Relaxed structures from a DFT study of interstitial O near the interface of amorphous HfO2 on amorphous In3GaZn2O8

They can include metastable forms and reference structures, such as a clean host or a free molecule. Learned potentials proposed many of the starting structures, and made any amorphous part.

A periodic cell (Ga10Hf40In30O161Zn20), relaxed in r2SCAN:
261
Lattice="11 0 0 0 11 0 0 0 26.6804" pbc="T T T"
O 5.3 3.479 0.197
O 4.279 5.852 0.346
In 1.717 9.257 0.258
O 5.044 10.954 0.493
Ga 0.821 4.101 0.74
O 3.479 8.314 0.744
O 10.481 5.395 0.927
In 9.534 1.863 0.983
Zn 5.039 1.786 1.073
O 0.442 7.75 1.086
O 7.027 5.399 1.455
Zn 6.912 7.449 1.468
O 7.397 9.672 1.486
O 8.879 7.378 1.591
In 9.6 9.411 1.797
O 0.541 2.611 1.879
O 0.672 10.198 1.887
In 1.832 0.955 1.993
O 1.928 5.045 1.984
In 4.821 9.519 2.005
Zn 5.769 4.092 2.122
In 3.64 6.534 2.158
Zn 7.192 0.403 2.362
O 3.527 2.138 2.413
In 8.865 5.277 2.38
Ga 0.72 6.45 2.402
O 9.21 0.409 2.489
O 6.396 2.233 2.521
O 9.111 3.205 2.785
O 5.373 7.632 2.784
O 3.084 10.424 2.95
Zn 3.042 3.798 3.293
O 2.084 7.346 3.31
O 4.619 5.004 3.405
O 5.737 10.691 3.578
O 10.507 5.925 3.676
In 1.503 9.256 3.719
Zn 4.22 0.882 3.833
O 10.251 9.106 3.902
Zn 7.655 2.483 3.97
In 10.981 3.397 3.983
O 0.669 1.281 4.247
O 7.912 5.635 4.284
In 9.912 0.148 4.527
In 5.787 6.529 4.638
In 9.238 7.387 4.69
O 1.856 3.931 4.784
O 7.965 0.693 4.94
O 7.274 8.093 4.861
In 6.619 9.926 5.345
O 3.481 1.35 5.495
O 7.051 3.103 5.714
O 9.799 3.664 5.656
O 3.837 6.895 5.657
O 1.844 9.285 5.768
Ga 8.092 4.651 5.886
In 1.524 1.184 6.223
In 2.604 5.257 6.213
O 6.307 5.511 6.377
O 4.731 9.703 6.354
O 10.656 0.049 6.516
Ga 3.353 8.447 6.52
O 9.893 7.943 6.571
Ga 4.238 0.41 6.904
Zn 5.488 3.591 6.884
In 7.618 1.422 6.967
Zn 0.317 9.177 6.981
O 7.465 10.346 7.215
O 5.554 1.563 7.416
O 3.81 4.228 7.508
O 8.813 5.313 7.479
O 1.008 5.537 7.464
In 10.577 3.983 7.677
O 2.711 0.307 7.899
O 0.847 2.264 7.924
Ga 9.138 7.056 7.954
O 9.071 2.324 8.089
Zn 6.347 6.07 8.18
O 2.845 8.085 8.264
In 10.31 0.579 8.564
O 6.324 4.079 8.811
O 7.529 7.558 8.759
O 0.493 9.761 8.861
Zn 1.469 6.722 8.964
In 7.022 9.679 9.105
Zn 2.132 1.931 9.349
O 10.417 7.02 9.29
Zn 5.409 1.306 9.424
In 2.635 9.796 9.512
In 4.304 4.459 9.562
O 4.96 10.372 9.599
O 7.279 1.188 9.704
O 9.053 10.025 9.736
In 8.012 3.356 9.753
O 10.046 4.238 9.805
O 5.266 6.43 9.827
O 3.982 2.438 9.887
O 2.64 5.644 10.233
Ga 10.513 8.796 10.256
O 10.432 1.2 10.519
O 2.314 0.449 10.738
O 1.347 8.02 10.703
Ga 9.802 5.906 10.782
In 7.006 7.063 11.005
In 3.748 7.202 11.094
O 1.652 2.958 11.192
O 8.004 5.258 11.166
O 6.646 9.095 11.178
In 8.53 0.56 11.252
O 9.166 7.659 11.334
In 10.604 3.03 11.591
O 3.541 9.156 11.615
Ga 5.145 10.127 11.57
Zn 0.765 0.384 11.845
O 8.491 2.688 11.767
In 3.558 1.918 11.931
O 4.057 4.075 12.084
In 2.03 4.788 12.108
O 10.809 9.691 12.073
O 5.434 0.891 12.232
O 10.871 5.241 12.18
O 5.386 6.769 12.536
In 1.354 8.354 12.784
Zn 8.056 4.214 12.899
In 9.136 8.795 13.101
O 8.08 10.701 13.051
O 10.817 1.504 13.153
O 2.578 6.589 13.196
Ga 4.985 5.106 13.254
O 2.609 0.993 13.57
O 5.214 9.855 13.679
O 6.401 4.1 13.791
O 10.718 7.512 13.876
O 1.229 3.927 13.96
Zn 5.872 8.046 13.983
O 7.724 7.693 14.059
Hf 6.364 0.426 14.216
Zn 3.385 10.367 14.333
O 9.207 4.598 14.407
Hf 10.985 5.597 14.376
Zn 9.777 0.712 14.672
Hf 1.18 2.03 14.688
O 2.245 8.773 14.678
O 4.318 5.298 14.993
O 5.202 1.936 15.088
Hf 3.142 6.991 15.343
O 8.078 0.447 15.402
O 0.48 10.939 15.378
Zn 8.295 6.717 15.56
O 10.429 2.421 15.665
O 4.901 7.977 15.672
Hf 5.819 3.904 15.762
O 1.496 5.913 15.836
O 2.462 2.376 16.225
O 5.854 10.768 16.175
O 10.007 5.963 16.253
O 3.116 10.723 16.288
O 7.484 2.816 16.378
Hf 9.261 3.869 16.42
O 6.947 5.463 16.37
Hf 1.367 9.742 16.666
Hf 4.339 1.211 16.84
O 7.648 7.958 17.036
Hf 5.817 8.945 17.196
Hf 7.795 0.931 17.322
O 4.65 3.417 17.336
O 2.512 7.832 17.287
O 10.809 8.299 17.369
O 0.147 4.117 17.584
Hf 0.656 6.429 17.654
O 9.489 10.697 17.66
Hf 2.03 3.324 17.907
O 9.245 2.089 18.249
O 8.632 4.659 18.204
O 5.943 1.284 18.305
Hf 7.083 6.031 18.334
Hf 9.05 8.819 18.324
O 5.312 7.396 18.425
O 4.497 9.911 18.522
O 7.233 10.039 18.52
O 1.293 10.675 18.475
O 3.366 1.887 18.675
O 2.197 5.19 18.718
O 0.899 2.143 19.118
Hf 10.489 0.572 19.232
O 5.985 4.826 19.33
Hf 5.245 3.011 19.418
Hf 10.059 3.688 19.421
Hf 3.607 8.153 19.356
O 10.686 5.879 19.493
O 8.354 7.199 19.473
O 1.489 7.728 19.732
O 10.011 9.488 19.999
Hf 5.915 10.713 20.031
Hf 2.5 0.678 20.087
O 6.838 2.444 20.473
Hf 1.529 5.789 20.634
O 4.528 1.054 20.725
O 9.832 1.953 20.705
O 8.722 4.514 20.715
O 3.624 6.597 20.669
O 2.729 9.713 20.731
O 5.102 9.054 20.905
O 0.639 0.188 21.012
O 0.491 3.999 21.034
O 4.296 3.696 21.126
Hf 9.297 6.36 21.125
Hf 0.712 9.076 21.187
O 7.343 10.676 21.386
O 2.301 1.931 21.712
O 0.1 6.984 21.874
Hf 7.498 3.485 21.967
Hf 0.313 2.165 22.084
O 8.005 7.61 22.063
Hf 4.382 5.499 22.238
O 6.398 5.186 22.379
O 2.246 5.623 22.529
Hf 4.193 2.17 22.594
Hf 3.921 9.123 22.577
Hf 8.22 9.515 22.642
O 1.977 8.543 22.806
O 10.236 9.392 22.793
O 4.196 0.028 23.121
O 8.838 5.388 23.058
O 6.209 2.327 23.197
O 8.9 2.612 23.247
O 4.858 7.364 23.252
O 4.024 4.046 23.629
O 0.575 0.697 23.752
O 0.368 3.269 23.825
Hf 7.22 6.593 23.776
Hf 1.353 6.855 23.828
O 8.627 10.901 24.226
O 7.307 8.635 24.252
O 2.968 1.775 24.38
Hf 9.659 4.24 24.535
Hf 7.537 1.661 24.62
Hf 10.508 10.233 24.688
O 3.713 9.146 24.84
O 6.137 0.134 24.895
O 10.919 5.914 24.907
O 5.729 5.774 25.01
O 2.823 6.277 25.019
O 0.587 8.502 25.23
Hf 4.12 0.057 25.258
Hf 0.997 1.933 25.326
O 4.099 2.181 25.267
O 7.948 3.499 25.412
O 8.397 6.212 25.482
Hf 3.891 4.352 25.644
Hf 4.486 7.391 25.628
Hf 7.285 9.887 26.078
O 10.741 0.574 26.218
O 10.489 3.159 26.214
O 2.112 3.544 26.216
O 9.287 9.141 26.213
Zn 6.878 4.813 26.313
Hf 10.027 7.114 26.364
O 2.334 0.322 26.47
O 6.076 8.272 26.534
O 7.897 0.973 26.599

A periodic cell (Ga10Hf40In30O161Zn20), relaxed in r2SCAN:
261
Lattice="11 0 0 0 11 0 0 0 26.6804" pbc="T T T"
O 5.144 3.428 0.138
O 4.319 5.886 0.337
In 1.693 9.25 0.286
O 5.051 10.881 0.474
Ga 0.789 4.091 0.74
O 3.456 8.303 0.743
In 9.57 1.829 0.936
O 10.471 5.404 0.926
Zn 5.08 1.721 1.046
O 0.39 7.776 1.132
O 7.006 5.332 1.414
Zn 6.884 7.382 1.458
O 7.426 9.678 1.518
O 8.842 7.355 1.597
In 9.613 9.38 1.824
O 0.534 2.618 1.896
O 0.672 10.204 1.916
O 1.918 5.049 1.972
In 4.809 9.498 2.007
In 1.815 0.962 2.06
Zn 5.717 4.056 2.075
In 3.622 6.527 2.148
Zn 7.221 0.382 2.437
O 3.541 2.119 2.417
In 8.843 5.256 2.361
Ga 0.703 6.439 2.41
O 9.235 0.408 2.473
O 6.409 2.217 2.467
O 9.108 3.194 2.767
O 5.366 7.611 2.78
O 3.084 10.406 2.969
Zn 3.029 3.784 3.28
O 2.071 7.332 3.314
O 4.607 4.988 3.379
O 5.732 10.671 3.586
O 10.488 5.901 3.677
In 1.501 9.24 3.734
Zn 4.219 0.867 3.842
Zn 7.651 2.502 3.941
O 10.242 9.092 3.917
In 10.966 3.401 3.98
O 0.679 1.274 4.244
O 7.891 5.615 4.267
In 9.915 0.148 4.52
In 5.771 6.507 4.632
In 9.222 7.367 4.689
O 1.847 3.928 4.774
O 7.956 0.682 4.905
O 7.259 8.069 4.872
In 6.613 9.905 5.355
O 3.481 1.341 5.503
O 7.033 3.091 5.687
O 9.78 3.643 5.653
O 3.828 6.884 5.655
O 1.841 9.277 5.78
Ga 8.076 4.639 5.878
In 1.523 1.173 6.229
In 2.594 5.245 6.213
O 6.296 5.493 6.374
O 4.728 9.692 6.365
O 10.648 0.047 6.51
Ga 3.35 8.434 6.527
O 9.884 7.934 6.566
Ga 4.237 0.401 6.914
In 7.618 1.42 6.937
Zn 5.479 3.576 6.885
Zn 0.304 9.17 6.98
O 7.474 10.347 7.208
O 5.558 1.553 7.415
O 3.8 4.218 7.507
O 8.805 5.308 7.464
O 0.997 5.527 7.461
In 10.564 3.973 7.676
O 2.707 0.301 7.904
O 0.838 2.257 7.923
Ga 9.13 7.049 7.951
O 9.057 2.314 8.082
Zn 6.345 6.059 8.177
O 2.841 8.073 8.268
In 10.296 0.572 8.564
O 6.32 4.068 8.806
O 7.52 7.555 8.752
O 0.484 9.757 8.855
Zn 1.461 6.714 8.963
In 7.019 9.681 9.103
O 10.408 7.011 9.286
Zn 5.411 1.303 9.427
Zn 2.123 1.926 9.351
In 2.627 9.787 9.515
In 4.299 4.452 9.562
O 4.962 10.37 9.594
O 7.277 1.179 9.718
O 9.048 10.02 9.736
In 8.003 3.341 9.757
O 10.034 4.228 9.8
O 5.263 6.421 9.825
O 3.977 2.431 9.883
O 2.635 5.64 10.229
Ga 10.506 8.789 10.254
O 10.424 1.197 10.518
O 2.307 0.444 10.738
O 1.335 8.018 10.697
Ga 9.793 5.897 10.779
In 7.002 7.059 11.003
In 3.747 7.192 11.097
O 1.648 2.954 11.187
O 7.996 5.251 11.165
O 6.646 9.093 11.175
In 8.529 0.551 11.264
O 9.16 7.652 11.331
In 10.6 3.026 11.594
O 3.538 9.15 11.599
Ga 5.144 10.122 11.571
Zn 0.759 0.379 11.844
O 8.487 2.683 11.775
In 3.556 1.914 11.928
O 4.058 4.073 12.08
In 2.027 4.784 12.105
O 10.8 9.687 12.07
O 5.431 0.889 12.232
O 10.865 5.233 12.175
O 5.387 6.767 12.536
In 1.351 8.352 12.778
Zn 8.053 4.212 12.905
In 9.133 8.785 13.102
O 8.082 10.694 13.066
O 10.814 1.499 13.153
O 2.58 6.588 13.18
Ga 4.982 5.104 13.254
O 2.612 0.99 13.569
O 5.212 9.85 13.666
O 6.401 4.112 13.804
O 10.719 7.506 13.869
O 1.229 3.922 13.953
Zn 5.872 8.043 13.986
O 7.723 7.686 14.065
Hf 6.36 0.426 14.219
Zn 3.388 10.363 14.329
O 9.206 4.594 14.411
Hf 10.983 5.593 14.375
Zn 9.775 0.711 14.682
Hf 1.181 2.027 14.686
O 2.245 8.774 14.665
O 4.312 5.301 14.991
O 5.211 1.947 15.095
Hf 3.14 6.998 15.34
O 8.07 0.477 15.413
O 0.478 10.938 15.38
Zn 8.295 6.72 15.573
O 10.438 2.428 15.664
O 4.902 7.976 15.676
Hf 5.814 3.921 15.775
O 1.499 5.909 15.827
O 2.468 2.377 16.218
O 10.012 5.968 16.249
O 5.836 10.755 16.154
O 3.117 10.721 16.283
O 7.483 2.842 16.395
Hf 9.271 3.873 16.428
O 6.933 5.482 16.388
Hf 1.371 9.743 16.672
Hf 4.334 1.214 16.829
O 7.655 7.97 17.04
Hf 5.822 8.949 17.195
Hf 7.801 0.961 17.333
O 4.63 3.446 17.346
O 2.499 7.833 17.271
O 10.809 8.308 17.374
O 0.17 4.14 17.58
Hf 0.671 6.441 17.65
O 9.493 10.716 17.666
Hf 2.056 3.343 17.896
O 9.274 2.119 18.224
O 8.65 4.682 18.208
O 5.926 1.288 18.28
Hf 9.052 8.836 18.329
Hf 7.088 6.039 18.353
O 5.323 7.402 18.436
O 4.503 9.912 18.526
O 7.235 10.058 18.509
O 1.305 10.688 18.473
O 3.373 1.891 18.67
O 2.219 5.205 18.724
O 0.917 2.167 19.11
Hf 10.511 0.597 19.217
Hf 5.235 3.013 19.425
Hf 10.088 3.717 19.414
O 5.996 4.829 19.355
Hf 3.64 8.164 19.392
O 10.716 5.909 19.497
O 8.362 7.218 19.48
O 1.53 7.744 19.748
O 10.029 9.495 20.001
Hf 5.918 10.733 20.024
Hf 2.521 0.697 20.095
O 6.892 2.448 20.361
Hf 1.562 5.8 20.643
O 4.541 1.066 20.73
O 9.845 1.978 20.685
O 8.764 4.556 20.718
O 3.657 6.596 20.698
O 2.743 9.736 20.747
O 5.11 9.071 20.915
O 0.651 0.212 21.001
O 0.517 4.02 21.026
Hf 9.323 6.397 21.135
O 4.338 3.701 21.175
Hf 0.729 9.098 21.185
O 7.363 10.697 21.361
O 2.319 1.96 21.707
Hf 7.485 3.498 21.881
O 0.142 6.99 21.883
Hf 0.326 2.183 22.067
O 8.008 7.647 22.06
Hf 4.412 5.488 22.264
O 6.435 5.216 22.378
O 2.278 5.614 22.558
Hf 3.926 9.147 22.597
Hf 8.239 9.549 22.625
Hf 4.161 2.154 22.685
O 1.988 8.562 22.818
O 10.256 9.383 22.786
O 6.274 2.288 23.038
O 4.154 0.054 23.137
O 8.89 5.472 23.071
O 8.928 2.697 23.192
O 4.861 7.39 23.268
O 0.562 0.71 23.707
O 4.129 4.024 23.711
O 0.411 3.299 23.803
Hf 7.241 6.637 23.771
Hf 1.359 6.876 23.821
O 8.663 10.947 24.168
O 7.28 8.716 24.252
Hf 7.598 1.73 24.542
O 3.059 1.835 24.521
Hf 9.7 4.264 24.507
Hf 10.519 10.263 24.674
O 6.147 0.095 24.792
O 3.725 9.196 24.842
O 10.944 5.927 24.923
O 5.751 5.824 25
O 2.829 6.314 25.038
O 0.586 8.513 25.245
Hf 3.966 0.147 25.284
O 5.633 1.419 25.302
Hf 1.105 1.949 25.254
O 7.981 3.522 25.4
O 8.397 6.261 25.482
Hf 4.508 7.442 25.612
Hf 3.821 4.422 25.665
O 10.811 0.585 26.187
O 10.519 3.159 26.189
O 2.113 3.571 26.248
O 9.286 9.151 26.222
Hf 7.326 9.891 26.151
Zn 6.838 4.795 26.264
Hf 10.021 7.116 26.363
O 2.331 0.314 26.532
O 7.952 0.921 26.53
O 6.088 8.275 26.566

A periodic cell (Ga10Hf40In30O161Zn20), relaxed in r2SCAN:
261
Lattice="11 0 0 0 11 0 0 0 26.6804" pbc="T T T"
O 4.339 5.777 0.324
In 1.721 9.258 0.272
O 5.055 0.002 0.534
Ga 0.849 4.093 0.746
O 3.477 8.281 0.734
O 10.503 5.396 0.912
In 9.642 1.86 0.968
Zn 5.043 1.861 1.095
O 0.398 7.792 1.126
O 7.005 5.323 1.426
Zn 6.902 7.401 1.431
O 7.408 9.66 1.478
O 8.852 7.352 1.595
In 9.61 9.398 1.794
O 0.584 2.629 1.929
O 0.694 10.22 1.907
In 1.867 0.961 2.016
O 1.942 5.064 1.983
In 4.846 9.514 1.986
In 3.653 6.517 2.114
Zn 7.218 0.413 2.302
In 8.876 5.266 2.343
O 3.56 2.159 2.437
Zn 5.898 4.106 2.378
Ga 0.725 6.461 2.405
O 9.232 0.413 2.481
O 6.423 2.265 2.507
O 9.136 3.202 2.768
O 5.381 7.616 2.765
O 3.116 10.417 2.958
Zn 3.027 3.81 3.3
O 2.107 7.346 3.296
O 4.607 5.018 3.443
O 5.777 10.711 3.556
O 10.506 5.917 3.668
In 1.522 9.251 3.716
Zn 4.241 0.866 3.847
O 10.256 9.092 3.893
Zn 7.73 2.447 3.971
In 10.989 3.4 3.992
O 7.891 5.623 4.247
O 0.686 1.279 4.261
In 9.937 0.133 4.518
In 5.77 6.568 4.656
In 9.233 7.376 4.672
O 1.855 3.949 4.793
O 7.996 0.694 4.944
O 7.276 8.095 4.874
In 6.633 9.941 5.333
O 3.491 1.354 5.498
O 9.784 3.655 5.647
O 7.042 3.098 5.686
O 3.835 6.911 5.671
O 1.843 9.294 5.769
Ga 8.079 4.652 5.864
In 1.531 1.168 6.231
In 2.605 5.269 6.222
O 4.737 9.712 6.339
O 6.306 5.511 6.367
O 10.655 0.043 6.519
Ga 3.352 8.465 6.529
O 9.891 7.937 6.556
Ga 4.248 0.415 6.909
Zn 5.487 3.589 6.876
In 7.622 1.431 6.964
Zn 0.31 9.172 6.98
O 7.463 10.355 7.21
O 5.56 1.571 7.42
O 3.814 4.235 7.506
O 8.81 5.314 7.457
O 1.003 5.537 7.467
In 10.571 3.981 7.671
O 2.719 0.303 7.899
O 0.846 2.262 7.923
Ga 9.135 7.054 7.942
O 9.073 2.326 8.088
Zn 6.351 6.065 8.174
O 2.843 8.088 8.268
In 10.308 0.577 8.565
O 7.527 7.559 8.75
O 6.327 4.079 8.804
O 0.491 9.758 8.86
Zn 1.461 6.723 8.969
In 7.021 9.68 9.1
O 10.407 7.021 9.284
Zn 5.412 1.311 9.43
Zn 2.125 1.939 9.356
In 2.631 9.8 9.515
In 4.305 4.458 9.561
O 4.964 10.377 9.592
O 7.281 1.193 9.707
O 9.05 10.026 9.735
In 8.011 3.356 9.755
O 10.043 4.239 9.8
O 5.265 6.428 9.819
O 3.979 2.439 9.887
O 2.638 5.643 10.231
Ga 10.507 8.794 10.256
O 10.43 1.199 10.52
O 2.308 0.453 10.739
O 1.332 8.01 10.708
Ga 9.799 5.906 10.779
In 7.004 7.062 10.999
In 3.747 7.2 11.086
O 1.648 2.96 11.19
O 8.001 5.258 11.164
O 6.642 9.093 11.172
In 8.528 0.561 11.255
O 9.163 7.659 11.333
In 10.601 3.03 11.592
O 3.535 9.155 11.595
Ga 5.142 10.127 11.565
O 8.49 2.691 11.769
Zn 0.763 0.383 11.852
In 3.555 1.918 11.934
O 4.051 4.075 12.085
In 2.024 4.79 12.109
O 10.805 9.689 12.077
O 5.43 0.891 12.226
O 10.864 5.24 12.181
O 5.38 6.766 12.528
In 1.343 8.345 12.788
Zn 8.058 4.218 12.902
In 9.131 8.794 13.102
O 8.076 10.701 13.054
O 10.806 1.504 13.155
O 2.573 6.587 13.2
Ga 4.981 5.105 13.254
O 2.599 0.991 13.569
O 5.201 9.852 13.663
O 6.399 4.102 13.784
O 10.708 7.504 13.883
O 1.221 3.924 13.957
Zn 5.863 8.045 13.97
O 7.716 7.696 14.059
Hf 6.357 0.419 14.216
Zn 3.378 10.365 14.335
O 9.196 4.603 14.418
Hf 10.976 5.588 14.384
Zn 9.762 0.72 14.678
Hf 1.17 2.028 14.693
O 2.235 8.77 14.681
O 4.318 5.295 14.995
O 5.205 1.938 15.076
Hf 3.133 6.983 15.345
O 8.067 0.438 15.414
O 0.467 10.943 15.383
Zn 8.296 6.714 15.552
O 10.418 2.434 15.665
O 4.894 7.969 15.658
Hf 5.825 3.901 15.758
O 1.487 5.904 15.844
O 2.452 2.386 16.225
O 5.825 10.756 16.155
O 10.001 5.957 16.268
O 3.101 10.732 16.285
O 7.483 2.809 16.39
Hf 9.25 3.875 16.445
O 6.971 5.446 16.37
Hf 1.361 9.739 16.662
Hf 4.337 1.218 16.83
O 7.648 7.942 17.037
Hf 5.814 8.936 17.179
Hf 7.797 0.932 17.335
O 4.66 3.403 17.321
O 2.507 7.825 17.287
O 10.802 8.295 17.373
O 0.134 4.114 17.605
Hf 0.648 6.424 17.664
O 9.489 10.693 17.67
Hf 2.021 3.322 17.913
O 8.617 4.647 18.245
O 5.935 1.263 18.296
O 9.26 2.084 18.255
Hf 7.077 6.037 18.333
Hf 9.043 8.816 18.33
O 5.309 7.396 18.411
O 4.484 9.889 18.514
O 7.223 10.025 18.49
O 1.299 10.672 18.472
O 3.368 1.891 18.67
O 2.19 5.187 18.721
O 0.905 2.136 19.13
Hf 10.495 0.568 19.238
O 5.925 4.862 19.293
Hf 5.276 3.011 19.411
Hf 10.051 3.678 19.445
Hf 3.6 8.132 19.351
O 10.673 5.876 19.511
O 8.341 7.202 19.493
O 1.484 7.721 19.731
O 10.023 9.494 19.994
Hf 5.893 10.668 20.009
Hf 2.521 0.659 20.067
O 6.938 2.553 20.351
Hf 1.519 5.793 20.641
O 4.533 1.016 20.705
O 9.847 1.941 20.729
O 3.624 6.563 20.652
O 2.731 9.694 20.722
O 8.757 4.501 20.789
O 5.094 9.023 20.913
O 0.668 0.191 21.009
O 0.52 3.988 21.032
Hf 9.288 6.374 21.149
O 4.425 3.652 21.191
Hf 0.709 9.081 21.188
O 7.37 10.654 21.311
O 2.344 1.931 21.714
O 0.089 7.003 21.88
Hf 7.474 3.51 21.971
Hf 0.352 2.154 22.079
O 8.041 7.652 22.097
Hf 4.396 5.5 22.229
O 6.422 5.27 22.328
O 2.242 5.672 22.53
Hf 4.149 2.123 22.643
Hf 3.906 9.128 22.586
O 6.4 1.737 22.741
Hf 8.216 9.566 22.651
O 1.962 8.575 22.823
O 10.23 9.424 22.79
O 4.172 0.019 23.125
O 8.845 5.407 23.115
O 8.873 2.674 23.308
O 4.805 7.368 23.282
O 3.918 4.085 23.614
O 0.632 0.68 23.727
O 6.115 2.825 23.727
O 0.44 3.253 23.813
Hf 7.245 6.622 23.793
Hf 1.345 6.883 23.835
O 7.251 8.692 24.247
O 8.632 10.928 24.25
Hf 9.731 4.211 24.549
O 3.248 1.841 24.577
Hf 10.525 10.258 24.689
Hf 7.592 1.702 24.757
O 10.92 5.925 24.91
O 3.744 9.195 24.864
O 6.134 0.249 24.969
O 5.746 5.766 24.976
O 2.793 6.319 25.06
O 0.587 8.517 25.245
Hf 4.124 0.113 25.279
Hf 1.194 1.901 25.279
O 8.371 6.307 25.509
O 8.133 3.498 25.617
Hf 3.868 4.329 25.597
Hf 4.485 7.385 25.597
Hf 7.28 9.886 26.078
O 10.851 0.577 26.199
O 10.646 3.126 26.202
O 9.285 9.157 26.216
O 2.192 3.513 26.298
Zn 6.797 4.715 26.291
Hf 10.017 7.119 26.36
O 2.387 0.319 26.519
O 5.289 3.214 26.455
O 6.056 8.279 26.544
O 7.979 0.944 26.649
